{"compound": "amorphous oxide of In and Ga in the atomic ratio 2:1", "system": "O atom (bonded to 3 In and 1 Ga; 3.83 Å from the defect) at an O vacancy (charge +2; the missing O was bonded to 3 In; nearest metals In at 2.3 Å, In at 2.6 Å, Ga at 2.9 Å, In at 3.3 Å and Ga at 3.4 Å)", "method": "r2SCAN", "remark": "such values missed their lab check; a learned potential made the glass; the sign means little, as η is near 1", "C_Q(¹⁷O) [MHz]": -2.24, "asymmetry ηQ of the quadrupole coupling tensor": 0.95}
{"compound": "gas-phase reaction of CoCl2 with (CH3)2NNH2 giving Co(CH3N(CH3)NH)Cl and HCl", "method": "collision-limit rate theory on ωB97M-V//ωB97X-D3(BJ)", "remark": "this method missed its lab check on rates; no saddle was found, and the real rate may be far lower; the pair may be trapped as a complex", "log10 of an upper limit on the reaction probability per collision at 100 °C in the high-pressure limit": -8.7, "log10 of an upper limit on the reaction probability per collision at 200 °C in the high-pressure limit": -6.9, "log10 of an upper limit on the reaction probability per collision at 300 °C in the high-pressure limit": -5.6, "log10 of an upper limit on the reaction probability per collision at 400 °C in the high-pressure limit": -4.8}
{"compound": "Si(001)-(2×1):Br", "system": "neutral Pb atom on Si's site, 2.36 nm² surface cell", "method": "rev-vdW-DF2//r2SCAN+rVV10", "remark": "r2SCAN+rVV10 missed its lab check", "energy of the atom in the outermost layer relative to the ninth layer [eV]": -0.35, "segregation energy from layer 9 to layer 2, negative if favorable [eV]": -0.22, "E(layer 3, between dimer rows) − E(layer 9) [eV]": -0.23, "ΔE_seg (L9 → L3, sub-dimer-row site), <0 favourable [eV]": 0.01, "segregation energy from layer 9 to layer 4 (between dimer rows), negative if favorable [eV]": -0.23, "segregation energy to the 4th atomic layer from the 9th, under a dimer row (negative = energetically favored) [eV]": 0.15}
{"compound": "AlNi", "space_group": "Pm-3m", "system": "Al-site Ir (IrAl), rich limits from the elemental reference phases or the onset of spontaneous vacancy formation, neglecting secondary compound phases", "method": "PBEsol on r2SCAN geometries", "remark": "not checked against measurements", "dissolution energy of Ir from bulk Ir (Ni-rich) [eV]": 0.14, "dissolution energy of Ir from bulk Ir (Al-rich) [eV]": 1.26}
{"compound": "single Os adatom on the Pd(100) surface", "method": "PBEsol", "remark": "the same calculation in r2SCAN+rVV10 missed its lab check on metal adatoms; the adatom is metastable, as it's lower once it enters or rearranges the surface", "adsorption energy relative to the free atom (negative = bound) [eV]": -6.411}
{"compound": "Pt-for-W substitution in amorphous W39Si23N38", "system": "averaged over sites", "method": "RPBE on r2SCAN geometries", "remark": "not checked against measurements; a learned potential made the glass; sites were chosen for an easy hop of the host's atom", "Em (hop into adjacent W vacancy) [eV]": 1.16}
{"compound": "single cobalt adatom on Al(111) whose surface layer is a quarter Zr", "method": "PBEsol", "remark": "not checked against measurements; the adatom is metastable, as it's lower once it enters or rearranges the surface; functionals disagree on its spin; the added element's arrangement is assumed", "adatom migration barrier for hopping in the most favorable direction [eV]": 0.479}
{"compound": "TS2 structure for aqueous-phase In–As scission of In(OH)2(H2O)-AsH2 (a molecular model of InAs) by the OH⁻ anion", "system": "1 further explicit water, etchant at 1 mol/L, hydrolysis; at this point: H transfer", "method": "B3LYP-D4/C-PCM", "In–As(leaving group) distance [Å]": 4.425, "unsigned wavenumber of the imaginary mode [cm-1]": 1244}
{"compound": "beta-Ga2O3", "space_group": "C2/m", "system": "Os on Ga's site, on the Ga site with 6 O neighbours at a mean 2.00 Å, net spin 3 μB at charge +2 and 2 μB at charge +1", "method": "HSE06", "remark": "such values missed their lab check", "emission linewidth at 0 K for electron capture by the +2 charge state [eV]": 0.53}
{"compound": "hydroxylated monoclinic-phase HfO2 (-111), OH site density 2.3 per nm² terminal plus 2.3 per nm² bridging", "system": "reaction O-Ti(OiPr)3* + H2O → O-Ti(OH)(OiPr)2* + iPrOH (co-reactant's ligand exchange; following O-H* + Ti(OiPr)4 → O-Ti(OiPr)3* + iPrOH; the grafted Ti is bonded to two O of the surface), 1.31 nm² surface cell", "method": "r2SCAN+rVV10", "transition-state interatomic distance of the H–O bond made in the reaction [Å]": 1.17, "transition-state interatomic distance of the Ti–O bond made in the reaction [Å]": 2.45, "transition-state interatomic distance of the O–H bond broken in the reaction [Å]": 1.22, "transition-state interatomic distance of the Hf–O bond broken in the reaction [Å]": 2.26, "transition-state interatomic distance of the Ti–O bond broken in the reaction [Å]": 2.29, "lower limit of the transition-state imaginary frequency [cm-1]": 382}
{"compound": "ScAl3", "space_group": "Pm-3m", "system": "L1₂ structure, shear on (110) along [1-10], all other stresses relaxed", "method": "r2SCAN", "ΔV/V0 at shear strain γ = 1.4% [%]": 0.0, "ΔV/V0 at shear strain γ = 3.5% [%]": 0.1, "ΔV/V0 at shear strain γ = 7% [%]": 0.2, "ΔV/V0 at shear strain γ = 10.5% [%]": 0.6, "ΔV/V0 at shear strain γ = 14% [%]": 1.1, "ΔV/V0 at shear strain γ = 17.5% [%]": 1.7}
{"compound": "a-In–Ga–Zn–O with cation ratio In:Ga:Zn = 1:3:2", "system": "36 Ga atoms, sample 6, generated by quenching, no defect introduced", "method": "r2SCAN", "remark": "not checked against measurements; a learned potential made the glass", "σ of the initial-state Ga 1s CLS over atoms [eV]": 0.18, "initial-state min(EB) − ⟨EB⟩ for Ga 1s [eV]": -0.49, "maximum initial-state Ga 1s binding-energy shift relative to the mean over these atoms [eV]": 0.41}
{"compound": "gaseous Sn(SiH3)4", "system": "name: tetrakis(silyl)tin", "method": "G0W0@ωB97X-D3(BJ)//ωB97X-D3(BJ)", "binding energy of the occupied level numbered 1 from the HOMO, degenerate sets counted once [eV]": 9.6}
{"compound": "cubic Sc2O3", "space_group": "Ia-3", "system": "N on O's site, net spin 1 μB at charge +4 and 2 μB at charge +3, in a metastable form at charge +4", "method": "HISS", "remark": "may be a broken-symmetry spin state; one charge is never the lowest (negative U); an unsure charge correction; such values missed their lab check", "E(q = +4, Req of q = +3) − E(q = +4, Req of q = +4) [eV]": 1.14, "Huang-Rhys parameter for charge state +4, from the relaxed geometry of charge state +3": 23, "1D effective phonon energy ħΩ, charge +4, +4/+3 CCD [meV]": 42, "E(q = +3, Req of q = +4) − E(q = +3, Req of q = +3) [eV]": 1.62, "Huang-Rhys parameter for charge state +3, from the relaxed geometry of charge state +4": 30, "1D effective phonon energy ħΩ, charge +3, +4/+3 CCD [meV]": 50}
{"compound": "Si(100)-2×1 surface saturated with H–Si–Si–OH dimers, all oriented the same way within a row", "system": "C atom (in a molecule with no bond to the surface; bonded to H and 2 N) of intact adsorbed imidazole, adsorbate coverage of 0.85 per nm²", "method": "r2SCAN ΔSCF on r2SCAN+rVV10 geometries", "remark": "not checked against measurements; the surface is metastable, as it has a lower form", "core-level C 1s binding-energy shift (relative to C bonded to H and 2 N in gaseous imidazole) [eV]": -0.43, "initial-state part of the C 1s shift (relative to C bonded to H and 2 N in gaseous imidazole) [eV]": 1.02, "final-state (screening) part of the C 1s shift (relative to C bonded to H and 2 N in gaseous imidazole) [eV]": -1.45}
{"compound": "amorphous oxide of In and Zn in the atomic ratio 5:1", "system": "O atom (bonded to 3 In; 3.29 Å from the defect) at two interstitial H from a split H2 (charge 0; as one H on metal and a hydroxyl; the metals nearest to either H are In at 1.8 Å, Zn at 2.3 Å, In at 2.6 Å, In at 2.8 Å and In at 3.2 Å)", "method": "r2SCAN", "remark": "not checked against measurements; a learned potential made the glass; with the core hole its sign may differ", "initial-state O 1s core-level binding energy shift relative to the O average in the defect-free film [eV]": 0.05, "O 1s binding energy shift without final-state effects, relative to the same atom in the absence of the defect [eV]": 0.07}
{"compound": "the transition state of the gas-phase protolysis PtF6 + CH3SH → Pt(CH3S)F5 + HF", "system": "triplet path, step 2 of 2", "method": "ωB97X-D3(BJ)", "imag. freq. (abs. value) [cm-1]": 182, "bond length d_F–S of the additional bond between the two reacting species [Å]": 2.22, "Mayer bond order of the additional F–S bond between the two reactants": 0.28, "bond length d_F–H of the additional bond between the two reacting species [Å]": 1.48, "Mayer bond order of the additional F–H bond between the two reactants": 0.18, "q_Hirshfeld (first reactant fragment) [e]": -0.67}
{"compound": "wurtzite AlN co-doped with In (8.33% of cation sites) and Gd (8.33% of cation sites)", "system": "0 GPa, Al40In4Gd4N48 quasirandom supercell, single configuration, one polar domain", "method": "r2SCAN+rVV10", "clamped-ion piezoelectric constant e33 [C m⁻²]": -0.53, "internal-relaxation part of the piezoelectric stress coefficient e33 [C m⁻²]": 2.01, "C33 (clamped-ion) [GPa]": 427}
{"compound": "pristine In0.5Ga0.5As(110)", "system": "etch step *Ga + *AsH2 + HF(g) → *Ga-F + AsH3(g) (HF turning AsH2 into AsH3, with its F going to Ga; once the site has reacted with 2 HF), 1.46 nm² surface cell", "method": "RPBE//r2SCAN+rVV10", "remark": "not checked against measurements; a higher saddle may lie on the way; the alloy is an ordered stand-in; the saddle covers only a later part of the step; the saddle covers only part of the step", "reverse barrier from the adsorbed products [eV]": 0.14}
{"compound": "AlIr", "space_group": "Pm-3m", "system": "Ru diffusing by the vacancy mechanism, on the Ir sublattice, in a pair with one Ir vacancy", "method": "optB86b-vdW on r2SCAN geometries", "remark": "not checked against measurements; an upper bound; activation energies built on it missed their lab check", "migration barrier in all three dimensions [eV]": 4.92, "energy of the highest solute–vacancy exchange transition state above the lowest-energy solute–vacancy pair [eV]": 4.92}
{"compound": "the reaction cyclo[C(CCH2)CCHCHCH]* → cyclo[CCCHCHCH]* + CH2C* on Co/Si-terminated CoSi2(110)", "method": "r2SCAN+rVV10//rev-vdW-DF2", "remark": "the same calculation in rev-vdW-DF2 missed its lab check; the barrier may be too low, as DFT didn't follow the whole path", "activation barrier relative to the adsorbed reactant [eV]": 1.91}
{"compound": "amorphous InGaZnO4 of low density (5.53 g/cm³)", "system": "In atom (bonded to 5 O; to 6 O without the defect; 2.65 Å from the defect) at an O vacancy with one H 2.7 Å away (charge -1; as H on metal; the missing O was bonded to 1 Ga and 2 Zn; the metals nearest to the vacant site are Ga at 1.4 Å, Zn at 1.8 Å, Ga at 2.9 Å, Zn at 3.4 Å and Ga at 3.7 Å)", "method": "LAK on r2SCAN geometries", "remark": "such values missed their lab check, which had only other elements; a learned potential made the glass; metals trap two of the electrons, and in HSE06 such forms are almost never as stable as charge +1", "QCC C_Q for In-115 [MHz]": -299}
{"compound": "corundum (Al2O3)", "system": "interstitial O adjacent to Al-site Si (O_i–Si_Al), charge 0, spin 1/2, about C1 symmetry, nucleus: Al with 7 O at 1.87 to 2.15 Å, 1.87 Å from the atom with the most spin", "method": "HSE06", "remark": "this charge is never the stable one", "quadrupole coupling constant CQ(²⁷Al) [MHz]": 2.32, "asymmetry of the EFG tensor": 0.30, "atomic spin population (Voronoi partitioning) [electrons]": -0.007, "spin-up minus spin-down s occupation in the atom's PAW sphere [electrons]": -0.003, "Np↑ − Np↓ in the atom's PAW sphere [electrons]": -0.003}
{"compound": "metathesis reaction WOCl4 + In(CH3)3 → WO(CH3)Cl3 + In(CH3)2Cl in the gas phase", "method": "transition-state theory with Eckart tunneling on ωB97M-V//ωB97X-D3(BJ)", "remark": "not checked against measurements; overstated, as the saddle lies below the reactants", "log10 per-collision reaction probability (HPL, 100 °C)": -4.1, "log10 per-collision reaction probability (HPL, 200 °C)": -4.6, "log10 per-collision reaction probability (HPL, 300 °C)": -5.0, "log10 per-collision reaction probability (HPL, 400 °C)": -5.2}
{"compound": "cubic diamond (C)", "system": "Ge–vacancy pair (VC–GeC), charge +1, spin 1/2, about C2h symmetry, nucleus: C with 3 C at 1.51 to 1.53 Å and 1 Ge at 2.02 Å, with the most spin, mean of 2 alike", "method": "r2SCAN on HSE06 geometries", "remark": "in a test radical the isotropic part was over 25% off the all-electron value", "¹³C Fermi contact term a [MHz]": 88.6, "b(¹³C) (where A∥ = a + 2b) [MHz]": 25.4}
{"compound": "HBr on (2×2)-reconstructed InP(100) with one H per surface P dimer", "system": "coverage 0.72 per nm², reacted: split into Br (on In) and H (on P), 1 Br-H bond opened", "method": "rev-vdW-DF2//r2SCAN+rVV10", "remark": "not checked against measurements; other products may be lower", "adsorption energy of the reacted state relative to the gas-phase molecule (negative if exothermic) [eV]": -1.13}
{"compound": "amorphous In-Ga-Zn oxide (In:Ga:Zn = 2:1:3)", "system": "12 O atoms (those within 4 Å of the defect) at interstitial H (charge -1; as H on metal; nearest metals Zn at 1.6 Å, Zn at 1.7 Å, Ga at 2.5 Å, Zn at 2.5 Å and Ga at 3.0 Å)", "method": "r2SCAN", "remark": "not checked against measurements; a learned potential made the glass; usually not the lowest form at this charge; without the cell's charged background, about 0.2 eV higher per unit of positive charge", "average defect-induced change in the initial-state O 1s binding energy of the same atoms [eV]": 0.01}
{"compound": "reactant complex of the gas-phase ligand exchange AlH(CH3)2 + Al(N(CH3)2)3 → AlH(N(CH3)2)(CH3) + Al(N(CH3)2)2(CH3)", "system": "singlet state", "method": "ωB97X-D3(BJ)", "S − ΣS(free reactants) at 298 K, 1 bar [J/(mol K)]": -182.4, "internuclear distance R(Al–Al) of the extra bond between the two reacting species [Å]": 2.66, "Mayer bond index of the additional Al–Al bond between the reactant fragments": 0.16, "bond length d_H–Al of the additional bond between the two reacting species [Å]": 1.73, "Mayer bond order of the additional H–Al bond between the two reactants": 0.51, "q_Hirshfeld (first reactant fragment) [e]": -0.05}
{"compound": "Ti2AlC", "space_group": "P63/mmc", "system": "Pt on Ti's site", "method": "RPBE on r2SCAN geometries", "remark": "not checked against measurements", "solution energy of Pt relative to bulk Pt and bulk Ti [eV]": 1.64}
{"compound": "β-Si3N4(10-10) with 4.5 NH2 and 4.5 NH per nm², after adsorbing 4.5 HCl per nm²", "system": "1.32 nm² cell", "method": "r2SCAN+rVV10", "E_VBM − E_vac for the upper half of the slab [eV]": -5.51, "lowest unoccupied state in the upper half of the slab, referenced to the vacuum level [eV]": -1.08}
{"compound": "V_O near the a-ZrO2/a-Al2O3 interface", "system": "distance to interface 1 = 2.0 Å, in a-ZrO2, Zr coordination number 3", "method": "HSE06", "remark": "one site in one model; the glass itself may hold the carrier; a lower electronic state wasn't relaxed; not converged with the cell's size; this method missed its lab check", "trap energy ET − EV for the -1/-2 transition, with respect to the a-ZrO2 valence band [eV]": 4.85, "trap depth below the conduction band of amorphous ZrO2, -1/-2 transition [eV]": 0.21, "trap energy ET − EV for the -1/-2 transition, with respect to the a-Al2O3 valence band [eV]": 4.89, "trap depth below the conduction band of amorphous Al2O3, -1/-2 transition [eV]": 0.54}
{"compound": "the reaction MoH2(EtCp)2* + O* → MoH2(cyclo[C(CH2CH2)CHCHCHCH])(EtCp)* + OH* on Mo(110) precovered with 9.1 O per nm²", "system": "1.75 nm² cell", "method": "harmonic transition-state theory on r2SCAN+rVV10//rev-vdW-DF2", "remark": "the same calculation in rev-vdW-DF2 missed its lab check on clean surfaces' barriers; an adsorbate's ring lies on the surface, and has nearly left its metal; may be too fast, as any rise to the separated fragments isn't counted", "base-10 logarithm of the per-site forward rate constant in s⁻¹ at 200 °C and unit coverages": -14.5, "base-10 logarithm of the per-site forward rate constant in s⁻¹ at 300 °C and unit coverages": -10.0, "base-10 logarithm of the per-site forward rate constant in s⁻¹ at 400 °C and unit coverages": -6.9}